HfTe (space group P4/nmm), sheet, 3 layers by r2SCAN => density of states within about 0.2 eV of the Fermi energy 0.604 states/eV per atom
MgZn5S2Se4 (space group Cm), Mg(Zn)^0 (site 5 of 5), pure-element reservoirs, 24-atom supercell by vdW-DF2 (remark: doubtful: it includes the strain energy of another functional's geometry) => formation enthalpy -1.19 eV
ZrTi2Ni9(0001) slab (space group R-3m), 6.2 Å thick film by PBEsol => surface energy per unit area 2.56 J/m^2
CdPSe2S, Sb substituting for Se in a sheet, 1 in 12 by LDA => WF 5.36 eV
TaV4Ga3(100) slab (space group Immm), 8.5 Å thick film by HSE06 => WF 4.00 eV
LiAgAl2S4 (space group I-4) by r2SCAN => volume 20.5 Å3/atom
V2W (space group Fd-3m), Cr substituting for V, 1 in 16 by HSE06 => density of states within about 0.4 eV of the Fermi energy 0.455 states/eV per atom
Mo4Cr2S4AsSe7 (space group Cm), intermediate defect pair by PBEsol+DMFT => highest long-lived on-site d-electron moment in the paramagnetic (PM) phase 0.992 μB, largest unscreened (instantaneous) d-shell local moment 2.247 μB